- ordered TlBr0.8I0.2(110) surface in I4/mmm, no. 139, film 13.3 angstroms in thickness: r2SCAN average distance from each atom to its closest neighbor 3.192 Å, slab thickness between the outermost nuclei 10.44 Å, shortest nearest-neighbor distance 3.134 Å
- Mg3Y3Au2Ga(10-10) surface in P-62m, no. 189, film 6.6 angstroms in thickness: r2SCAN average distance from each atom to its closest neighbor 2.842 Å, slab thickness between the outermost nuclei 5.011 Å, shortest nearest-neighbor distance 2.736 Å
- Ti5Co4Al in P4/mmm, (110) surface, 6.1 Å film: PBEsol average distance from each atom to its closest neighbor 2.463 Å, slab thickness between the outermost nuclei 4.382 Å, shortest nearest-neighbor distance 2.333 Å
- vanadium aluminum carbide(11-20) surface in R3m, no. 160, film 4.3 angstroms in thickness: r2SCAN average distance from each atom to its closest neighbor 2.093 Å, slab thickness between the outermost nuclei 2.959 Å, shortest nearest-neighbor distance 1.891 Å
- Y5Sn3 in I4/mcm, (100) surface, 11.9 Å film: r2SCAN average distance from each atom to its closest neighbor 3.111 Å, slab thickness between the outermost nuclei 10.92 Å, shortest nearest-neighbor distance 2.978 Å
- ScTaCo2Bi2(100) surface in Pmn21, no. 31, film 8.6 angstroms in thickness: HSE06 average distance from each atom to its closest neighbor 2.479 Å, slab thickness between the outermost nuclei 7.051 Å, shortest nearest-neighbor distance 2.331 Å
- ScZrInGa(110) surface in P4mm, no. 99, film 8.7 angstroms in thickness: r2SCAN average distance from each atom to its closest neighbor 2.946 Å, slab thickness between the outermost nuclei 6.763 Å, shortest nearest-neighbor distance 2.857 Å
- ZrZn2Sb in I-4m2, (100) surface, 6.0 Å film: r2SCAN average distance from each atom to its closest neighbor 2.781 Å, slab thickness between the outermost nuclei 4.494 Å, shortest nearest-neighbor distance 2.683 Å
- SrRuSi2, slab model of the (010) surface, film thickness ~8 Å, plane indexed on the ordered lattice, Co replacing the outermost Ru atoms: PBEsol average distance from each atom to its closest neighbor 2.479 Å, thickness t measured between outermost atomic centres 6.582 Å, nearest-neighbor distance between a substituted site and the rest of the film 2.196 Å
- Sr2PdAl(11-20) surface in R3m, no. 160, film 4.4 angstroms in thickness: r2SCAN average distance from each atom to its closest neighbor 2.723 Å, slab thickness between the outermost nuclei 2.743 Å, shortest nearest-neighbor distance 2.413 Å
- MgHfSn2(10-10) surface in R-3m, no. 166, film 5.7 angstroms in thickness: r2SCAN average distance from each atom to its closest neighbor 2.885 Å, slab thickness between the outermost nuclei 5.295 Å, shortest nearest-neighbor distance 2.783 Å
- Ta8Nb3(001) surface in C2/m, no. 12, film 10.9 angstroms in thickness: r2SCAN average distance from each atom to its closest neighbor 2.696 Å, slab thickness between the outermost nuclei 9.789 Å, shortest nearest-neighbor distance 2.518 Å
- chromium(II) bromide(001) surface in P42/mnm, no. 136, film 5.6 angstroms in thickness: r2SCAN average distance from each atom to its closest neighbor 2.550 Å, slab thickness between the outermost nuclei 3.759 Å, shortest nearest-neighbor distance 2.508 Å
- Ta5Nb2Co6 in R-3m, (10-11) surface, 4.2 Å film: r2SCAN average distance from each atom to its closest neighbor 2.498 Å, slab thickness between the outermost nuclei 3.481 Å, shortest nearest-neighbor distance 2.406 Å
- RuNi(11-20) surface in P3m1, no. 156, film 7.9 angstroms in thickness: r2SCAN average distance from each atom to its closest neighbor 2.433 Å, slab thickness between the outermost nuclei 6.565 Å, shortest nearest-neighbor distance 2.371 Å
- Ga2SnTe(110) surface in I-42d, no. 122, film 6.5 angstroms in thickness: r2SCAN average distance from each atom to its closest neighbor 2.678 Å, slab thickness between the outermost nuclei 5.714 Å, shortest nearest-neighbor distance 2.626 Å
- TiVO4 in P21/m, (001) surface, 17.9 Å film: HSE06 average distance from each atom to its closest neighbor 1.765 Å, slab thickness between the outermost nuclei 16.56 Å, shortest nearest-neighbor distance 1.669 Å
- MoCoNi2Si5 in Imm2, (010) surface, 7.6 Å film: r2SCAN average distance from each atom to its closest neighbor 2.309 Å, slab thickness between the outermost nuclei 5.895 Å, shortest nearest-neighbor distance 2.243 Å
- MnCoCdSi in P4mm, (110) surface, 7.8 Å film: PBEsol average distance from each atom to its closest neighbor 2.420 Å, slab thickness between the outermost nuclei 6.240 Å, shortest nearest-neighbor distance 2.228 Å
- MoRhP(010) surface in Pnma, no. 62, film 5.8 angstroms in thickness: r2SCAN average distance from each atom to its closest neighbor 2.299 Å, slab thickness between the outermost nuclei 4.403 Å, shortest nearest-neighbor distance 2.278 Å
- CoSn2, (100) film, about 13 Å thick, with Sc for the outermost Sn: PBEsol average distance from each atom to its closest neighbor 2.511 Å, thickness t measured between outermost atomic centres 11.34 Å, nearest-neighbor distance between a substituted site and the rest of the film 2.376 Å
- Ti2IrRh(001) surface in Cmcm, no. 63, film 8.5 angstroms in thickness: r2SCAN average distance from each atom to its closest neighbor 2.540 Å, slab thickness between the outermost nuclei 6.513 Å, shortest nearest-neighbor distance 2.466 Å
- Pb2SnS2Te(11-20) surface in P-3m1, no. 164, film 4.3 angstroms in thickness: r2SCAN average distance from each atom to its closest neighbor 2.727 Å, slab thickness between the outermost nuclei 2.212 Å, shortest nearest-neighbor distance 2.620 Å
- Nb8Fe(010) surface in Fmmm, no. 69, film 19.4 angstroms in thickness: r2SCAN average distance from each atom to its closest neighbor 2.669 Å, slab thickness between the outermost nuclei 18.01 Å, shortest nearest-neighbor distance 2.371 Å